| crystal | case | theory | remark | proportion of sites with equilibrium charge state +2 [%] | proportion of sites with equilibrium charge state 0 [%] |
|---|---|---|---|---|---|
| V_O in amorphous In-La-O (In:La = 5:1 at. ratio) | 12 sampled sites that can trap electrons, Fermi level at the conduction band minimum | r2SCAN meta-GGA | a learned potential made the glass; not checked against measurements | 92 | 8 |